DFT results

Q: What does PET-OMAD-S+D3(BJ) (machine-learned potential) give for InSbSeTe2 (space group R3m, No. 160)?
A: The cell volume per atom is 27 A^3/atom.